Computed values

At the r2SCAN level, a P–C defect pair (P_In–C_P) in cubic indium phosphide [F-43m] (charge +1, C3v symmetry, local vibrational mode: the 2nd highest of 8 found about its light atoms, 2-fold degenerate) (remark: further local modes may be missing) shows a harmonic isotopic shift Δν relative to ¹²C on ¹³C labeling of the defect's C atom of -14.4 cm⁻¹. At the r2SCAN level, amorphous Cu50Zr50 with one added In atom (initial guess: largest voids, structure relaxed, mean across sites) (remark: this method missed its lab check; a learned potential made the glass; some hops don't start from their lowest state; some hops end in hardly any well; single hops understate the barrier to diffusion) shows an E_m of the easiest single hop of 0.85 eV. At the rev-vdW-DF2 level, a 3-atom Ru cluster on Si(111), with one CH3 on each top Si atom (unreacted with the surface) (remark: the same calculation in r2SCAN+rVV10 missed its lab check; may include a change of the surface itself; an atom lies within the surface; the lowest form lies wholly beneath the top layer; the two forms lie at unlike depths, so it's no preference of shape; the flat form isn't level) shows an energy difference between heaped or upright and flat-lying structures (former minus latter) of 9.01 eV. At the r²SCAN-D4/SMD//B3LYP-D4 level, aqueous-phase acidic hydrolysis of the silicon–nitrogen bond by H3O⁺ in silicon nitride modeled as the Si(NH2)3-NH2 cluster (without additional explicit water molecules, etchant 1 mol L⁻¹, associative route) (remark: this method missed its lab check; the change with temperature is unreliable; with so few waters the barrier may be far off; ωB97M-V's Si-N barriers are far below those from measured etch rates) shows a log10 of the pseudo-first-order Eyring rate constant per bond in s⁻¹ at 80 °C and 1 mol/L etchant of 4.6 and a log10 of the pseudo-first-order Eyring rate constant per bond in s⁻¹ at 160 °C and 1 mol/L etchant of 5.8. At the r2SCAN level, O interstitial near the amorphous HfO2/amorphous InGaZnO4 interface (3.8 Å into the amorphous HfO2 from interface 1, bonded to 3 Hf at charge +2, bonded to 1 Ga + 2 Hf + 1 In at charge -2, Fermi level at the VBM of amorphous InGaZnO4, against O2 molecules) (remark: one site in one model; the defect moves or rebonds away from this site; not checked against measurements) shows a formation energy (q = 0) of 0.44 eV and a formation energy (q = -1) of 2.33 eV. According to HISS, Te substituting for O in bixbyite indium oxide [Ia-3] (total magnetic moment 0 μB for q = +6 and 1 μB for q = +5, metastable configuration at q = +6) (remark: it has rearranged away from the named sites; a lower state was found; one charge is never the lowest (negative U); an unsure charge correction; one vibration describes it poorly; the host also self-traps holes; from an extrapolated curve; such barriers missed their lab check, and real ones can be far lower) has a Marcus barrier height for hole trapping at the defect with charge +5 of 0.00 eV. At the HSE06-D3(BJ)//r²SCAN+rVV10 with a ωB97M-V cluster correction level, the reaction N-Zr(NMe2)3* + N2H4 → N-Zr(NMe2)2(NHNH2)* + HNMe2 (co-reactant's ligand exchange; following N-H* + Zr(NMe2)4 → N-Zr(NMe2)3* + HNMe2; the grafted Zr is bonded to one NH and one NH2 of the surface) on β-Si3N4(0001) with 6.0 NH2 and 6.0 NH per nm² (1.50 nm² cell) (remark: not checked against measurements; includes a rearrangement of the surface) shows an adsorption energy prior to reaction (negative values indicate binding) of -0.86 eV. At the ωB97M-V/SMD//B3LYP-D4 level, Ge(SiH3)3–OH + H3O⁺(aq) (Ge–O acid hydrolysis, SiGe cluster model) (1 M etchant, 3 more waters treated explicitly, associative channel) (remark: this method missed its lab check; a structure keeps a stray imaginary mode) shows an electronic energy of the intermediate adduct with respect to the isolated reactants of -44.2 kJ/mol. At the r²SCAN ΔSCF on r²SCAN+rVV10 geometries level, an O atom (in a molecule with no bond to the surface; bonded to C; one of 6 alike) of intact adsorbed dicobalt hexacarbonyl tert-butylacetylene on hydroxylated alpha-phase Al2O3 (0001) with 15.3 × 10¹⁴ bridging OH groups per cm² (0.73 nm⁻² coverage) (remark: not checked against measurements; less sure, as electrons probably drifted into a level that the hole pulls down) shows a core-level O 1s binding-energy shift (relative to O bonded to C in gaseous CCTBA) of -0.92 eV and a final-state (screening) part of the O 1s shift (relative to O bonded to C in gaseous CCTBA) of -0.73 eV. According to LAK on r²SCAN geometries, an In atom (bonded to 5 O; 2.75 Å from the defect) at interstitial H (charge +1; as a hydroxyl; nearest metals Ga at 2.3 Å, Ga at 2.5 Å, In at 2.7 Å, In at 2.8 Å and Ga at 3.3 Å) in amorphous In-Ga mixed oxide with a molar In-to-Ga ratio of 1:1 (remark: such values missed their lab check, which had only other elements; a learned potential made the glass; includes a lasting rearrangement of the glass) has a ¹¹⁵In NQCC (C_Q) of 127 MHz. At the HISS level, an O vacancy with added N near the interface of amorphous HfO2 on amorphous Al2O3 (0.1 Å into the amorphous Al2O3 from interface 1) (remark: one site in one model; the defect moves or rebonds away from this site; a lower structure may be missing; includes a wider rearrangement of the stack; not checked against measurements) shows a binding energy with respect to atomic N (positive = exothermic binding), q = +2 → +2 of 1.51 eV and a nitrogen binding energy (positive when bound, relative to the free atom) for a midgap Fermi level in amorphous HfO2 of 2.10 eV. At the HSE06 on r²SCAN geometries level, heavily tellurium-doped InN (P63mc, 6.25% of the nitrogen replaced, 2.0×10²¹ dopant atoms/cm³) (non-SOC calculation, ordered array of neutral impurities, host at its undoped r2SCAN lattice constants) (remark: this method missed its lab check) shows a calculated ΔE_g on doping (host-like band edges) of -0.421 eV. According to r2SCAN, an O atom (bonded to 1 In and 3 Ga; 3.22 Å from the defect) at interstitial H (charge -1; as a hydroxyl; nearest metals Ga at 2.5 Å, Ga at 2.5 Å, Ga at 2.7 Å, Ga at 2.9 Å and Zn at 2.9 Å) in amorphous oxide with a metal composition of In:Ga:Zn = 1:4:1 (remark: such values missed their lab check; a learned potential made the glass; metals trap two of the electrons, and in HSE06 such forms are almost never as stable as charge +1; includes a lasting rearrangement of the glass) has a ¹⁷O C_Q of 3.44 MHz and a η_Q of 0.85. At the PW6B95-D3(BJ)//ωB97X-D3(BJ) level, the reactant complex of the gas-phase reaction Hf(CH3O)3Cp + SiH(OSiH3)3 → HfH(CH3O)3 + Si(OSiH3)3(cyclo[CHCHCHCHCH]) (singlet; second reactant: a molecular model of a hydride; surface modeled: silica) (remark: not checked against measurements) shows an enthalpy relative to the separated reactants at 298 K of -57.3 kJ/mol. At the HSE06-D3(BJ)//r²SCAN+rVV10 level, the etch step (*O)2HfF2 + HF(g) → (*O)HfF3 + *OH (HF breaking the Hf-O back bond; once the site has reacted with 1 HF; Hf in place of the reacting Si atom; the site also has a dative bond to *OH) on OH-terminated SiO2(101) (α-cristobalite, single silanols, 4.9 OH nm⁻²) (1.63 nm² surface cell) (remark: not checked against measurements; the path runs on past a lower adduct) shows an energy of reaction (infinitely separated reactants to product) of -0.44 eV. At the DD-PBE0 on HSE06 geometries level, a Zr–Ti defect pair (Zr_Al–Ti_Al) in wurtzite aluminum nitride [P6_3mc] (charge 0, spin 1, about Cs symmetry, nucleus: Al with 4 N at 1.88 to 1.91 Å, 3.02 Å from the atom with the most spin, mean of 2 alike) (remark: the ground state is unsure; the isotropic part lacks core polarization) shows an isotropic hyperfine parameter a for ²⁷Al of 5.22 MHz and a ²⁷Al anisotropic hyperfine constant b (A∥ = a + 2b) of 0.52 MHz. According to HSE06 on r²SCAN geometries, an O atom (bonded to 4 Zn; 3.23 Å from the defect) at interstitial H (charge -1; as H on metal; nearest metals Zn at 1.6 Å, Zn at 1.7 Å, Zn at 2.9 Å, Zn at 3.2 Å and Zn at 3.2 Å) in amorphous In-Zn mixed oxide with a molar In-to-Zn ratio of 1:5 (remark: such values missed their lab check; a learned potential made the glass; usually not the lowest form at this charge; includes a lasting rearrangement of the glass) has a ¹⁷O C_Q of -2.43 MHz. According to r²SCAN-D4/SMD//B3LYP-D4, H2PO4⁻ attack on an In(OH)2(H2O)-OIn(OH)2(H2O) cluster representing In2O3 with In–O bond rupture in aqueous medium (alternative path (not the lowest found) with the incoming ligand adding to the metal first, 3 extra explicit waters, 1 M etchant) (remark: this method missed its lab check; the metal has fewer neighbors than in many solids, so may react far more easily than its film; the metal may hold too few waters; ωB97M-V's barriers on metals are below measured ones; forms with a further bridge, which can be much lower, were left out) has an effective activation Gibbs energy at 25 °C (maximum rise above the lowest preceding minimum, reactants included) of 52.3 kJ/mol. According to transition-state theory on r²SCAN+rVV10, a single In adatom at a type-A step edge (square microfacet) of Al(111) (remark: this method missed its lab check on barriers) has a hopping rate per path along the step edge, at its foot, at 25 °C of 3.4e+08 s⁻¹, a hopping rate per path along the step edge, at its foot, at 100 °C of 1.9e+09 s⁻¹, a hopping rate per path along the step edge, at its foot, at 250 °C of 1.4e+10 s⁻¹ and a hopping rate per path along the step edge, at its foot, at 400 °C of 4.3e+10 s⁻¹. At the r²SCAN+rVV10//rev-vdW-DF2 level, solid Hf2(C6H15NSi)2(NMe2)4 (C6H15NSi has SMILES CC[Si]([N-2])(CC)CC) (hypothetical P21/c molecular crystal with 2 formula units in the primitive cell, packing taken from the Ti analog) (remark: the same calculation in rev-vdW-DF2 missed its lab check on differences between like compounds; melting and decomposition are ignored) shows a log10 vapour pressure (Pa) at 25 °C of -7.2, a log10 vapour pressure (Pa) at 125 °C of -0.3, a log10 vapour pressure (Pa) at 175 °C of 1.9, a log10 vapour pressure (Pa) at 225 °C of 3.7 and a temperature giving 1 Torr saturation vapor pressure over the solid of 453 K. At the PBEsol level, Pca2₁ ZrO2 with 6.25% Er on cation sites, compensated by vacancies on 1.56% of O sites (ε = 0% (biaxial), (001) film, Zr30Er2O63 SQS supercell, uniform P reversal, spacer and polar layers trading places) (remark: not checked against measurements) shows a ΔE_sw (switching barrier) of 34.0 meV per formula unit, an end-point energy difference of the switching path (final minus initial) at fixed dopant arrangement of 15.7 meV per formula unit and a P_sp (half the switching charge along c) of 48.6 μC/cm². According to HSE06 on r²SCAN geometries, Zn2SnO4 (P4122) with 6.25% Sb substitution for Zn (1.5×10²¹ cm⁻³) (dopants: neutral and periodic, site neighbors: 4 O, lattice: undoped r2SCAN, site symmetry: 2, SOC: off) (remark: not checked against measurements) has a calculated centroid of the Sb s-derived gap state above the VBM of 1.44 eV, a calculated Sb s gap-state band bottom, measured from the valence-band maximum of 1.33 eV, a calculated Sb s in-gap band maximum above the valence-band maximum of 1.50 eV, a filling of the Sb s level in the gap of 100 % and an antimony share of the antimony s level in the band gap of 30 %. At the HSE06 on r²SCAN+rVV10 geometries level, HfO2:La (Pca2₁, La on 6.25% of cation sites, 1.56% of O sites vacant for charge balance), dopants filling adjacent (010) cation planes in turn (σ = 0, Hf30La2O63 cell, uniform +P → tetragonal → −P switching) (remark: the tetragonal structure is distorted) shows a calculated band gap E_g (at the transition state) of 5.5 eV. According to r2SCAN, vacancy-mediated Cu diffusion in nickel disilicide [Fm-3m] (replacing silicon, with a silicon-site vacancy as its partner) has a Bader charge of Cu in the lowest-energy configuration of 0.08 e, a magnetic moment of the copper atom in the minimum-energy configuration of 0 μ_B, a relaxation volume Ω_rel of the lowest-energy state of -13.6 Å^3, a nearest copper-nickel separation in the lowest-energy state of 2.45 Å and a nearest copper-silicon separation in the lowest-energy state of 2.59 Å. At the r²SCAN-D4//rev-vdW-DF2 level, gaseous In2(C4H7O3)2(Me)4 in the saturated vapor over solid In2(C4H7O3)2(Me)4 (C4H7O3 has SMILES COC(=O)C(C)[O-]) (molecular crystal, space group P21) (remark: the same calculation in rev-vdW-DF2 missed its lab check on differences between like compounds; melting and decomposition are ignored; this method overstates metal-organics' vapor pressures, on average over tenfold) shows a mole fraction at T(P_vap = 1 Torr) of 1. At the r²SCAN ΔSCF on r²SCAN+rVV10 geometries level, an O atom (in C9H21O3Ti; bonded to C and Ti, and to Zr of the surface) of the adsorbed product of the step O-H* + Ti(OiPr)4 → O-Ti(OiPr)3* + iPrOH on ZrO2(001) (monoclinic, hydroxylated, bridging OH at 7.5 nm⁻²) (0.93 nm⁻² coverage) (remark: its lab check passed, but had no case like this; the product may have lower forms) shows an O 1s binding energy (referenced to the vacuum level of the adsorbate-free surface, calibrated to one measured line) of 536.15 eV, a ΔE_B(O 1s) relative to the substrate line of 1.13 eV, an O 1s core-level shift excluding final-state screening, relative to the same line of the substrate of 0.59 eV and a relaxation contribution to the O 1s chemical shift with respect to the substrate peak of 0.54 eV. At the PBEsol ΔSCF on r²SCAN+rVV10 geometries level, a C atom (bonded to H and 2 C, and to Si of the surface) of intact adsorbed RuCp2 on clean C54-TiSi2(001) (0.64 nm⁻² coverage) (remark: not checked against measurements; the thin slab distorts; the surface is metastable, as it has a lower form; partly dissociated, with a bond stretched by over 18%; a bond of the surface opens) shows a vacuum-referenced C 1s binding-energy shift (work function of the adsorbate-free surface added) vs. C bonded to H, 2 C and Ru in gas-phase bis(cyclopentadienyl)ruthenium of -2.08 eV. At the ωB97M-V//ωB97X-D3(BJ) level, the gas-phase dissociative electron attachment e⁻ + LaCp2H → LaCp2 + H⁻ (remark: not checked against measurements) shows a thermochemical threshold E_th(0 K) of 2.26 eV. According to r²SCAN-D4/SMD//B3LYP-D4 with no outer waters and a literature proton hydration energy, the protolytic equilibrium [Al(C10H13N2O8)(H2O)] ⇌ H⁺ + [Al(C10H12N2O8)]⁻ + H2O in aqueous medium (ligand, in any protonation state: ethylenediaminetetraacetate) (remark: the same calculation in ωB97M-V/SMD missed its lab check; the method's mean absolute error on like measurements is 4.0 log units) has a −log₁₀ K_a (T = 25 °C) of -2.7. According to HSE06 on r²SCAN geometries, an O atom (bonded to 2 In and 1 Ga; 3.89 Å from the defect) at interstitial H (charge +1; as a hydroxyl; nearest metals In at 2.6 Å, In at 2.7 Å, Ga at 2.7 Å, In at 2.8 Å and In at 3.0 Å) in amorphous In-Ga-Zn oxide (In:Ga:Zn = 2:1:2) (remark: such values missed their lab check; a learned potential made the glass; the sign means little, as η is near 1) has a ¹⁷O C_Q of 4.18 MHz. At the HSE06 ΔSCF level, a Ga atom (bonded to 4 O at 1.81 to 1.95 Å; 2.4 Å from the defect's centre; 4.0 Å into the β-Ga2O3 from the interface) at interstitial H (charge +1; 4.0 Å into the β-Ga2O3 from the interface) in a stack of amorphous Al2O3 layer on beta-Ga2O3(-201) (remark: atoms' shifts narrowly missed their lab check; one small model of the interface; the glass has partly ordered) shows a change in the same atom's Ga 2p binding energy on introducing the defect of 0.74 eV. According to rev-vdW-DF2, the surface reaction Si2H6* → SiH3SiH2* + H* on silicon-terminated Mo3Si(110) precovered with 3.7 PF3/nm² (surface cell area 1.35 nm²) (remark: this method missed its lab check on clean surfaces' barriers; the layer rearranges into a higher form than its reference, and a lower one may exist) has a forward activation barrier from the adsorbed reactant of 0.12 eV, a reverse activation barrier from the separately adsorbed products of 0.67 eV, a TS energy vs. gas-phase reactant of -0.81 eV and a ΔΔE_TS (covered − clean, each vs. gas phase) of 0.58 eV.